Computed values

RhZnLa₂O₆ in P2₁/c by r2SCAN => ΔH_f -2.5 eV atom⁻¹
Bi4Ge5Te11 in R-3m by r2SCAN+D4 => ΔH_f -0.1 eV atom⁻¹
Ti2MnSi2 in P4/mbm by r2SCAN => ΔH_f -0.7 eV atom⁻¹
Zr₃YSi₄ in Pmma by r2SCAN => ΔH_f -0.9 eV atom⁻¹
AlSc₇C₆ in R3 by r2SCAN+rVV10 => ΔH_f -0.6 eV atom⁻¹
PbInAu in F-43m by r2SCAN => ΔH_f -0.2 eV atom⁻¹
AlInMgTe₄ in I-4 by r2SCAN => ΔH_f -0.7 eV atom⁻¹
V2BO4 in Fd-3m by r2SCAN+U => ΔH_f -2.4 eV atom⁻¹
Tl4Cu2Fe4O9 in P-1 by r2SCAN+rVV10 => ΔH_f -1.2 eV atom⁻¹
calcium silicon nitride (CaSiN₂) in P2₁2₁2₁ by HSE06 => ΔH_f -1.3 eV atom⁻¹
lead diiodide (PbI₂) in Pbcn by PBE => ΔH_f -0.6 eV atom⁻¹ [observed: PbI2 (P-3m1): formation enthalpy = -175 kJ/mol (298 K)]
Al₄PtCeGe₂ in R-3m by r2SCAN => ΔH_f -0.7 eV atom⁻¹
Fe₂NaRbO₄ in C222₁ by PBE => ΔH_f -1.5 eV atom⁻¹
Zn₂CoAs in P4₂/mnm by r2SCAN => ΔH_f 0.0 eV atom⁻¹
Cd₂Mg₃S₅ in C2 by r2SCANh => ΔH_f -1.3 eV atom⁻¹
TaLaN₂I₂ in P2/m by r2SCAN+rVV10 => ΔH_f -1.4 eV atom⁻¹
LiFe(O2)2 in P42/n by r2SCAN+U => ΔH_f -0.9 eV atom⁻¹
U₂CeO₆ in P-1 by r2SCAN+U => ΔH_f -3.7 eV atom⁻¹
AlRbCl₄ in Pnma by r2SCAN => ΔH_f -2.1 eV atom⁻¹
BaIn2SiS6 in Cc by r2SCAN+rVV10 => ΔH_f -1.1 eV atom⁻¹
Au₂HgSiSe₄ in I222 by r2SCAN+rVV10 => ΔH_f -0.2 eV atom⁻¹
manganese(IV) oxide (MnO₂) in I4₁/amd by r2SCAN+U => ΔH_f -1.7 eV atom⁻¹ [observed: MnO2 (phase not stated): formation enthalpy = -520.1 kJ/mol (298 K, nonstoichiometric compound)]
SnNiGd₂O₆ in P2₁/c by r2SCAN => ΔH_f -2.7 eV atom⁻¹
CoCsF₄ in Cmcm by r2SCAN+U => ΔH_f -2.5 eV atom⁻¹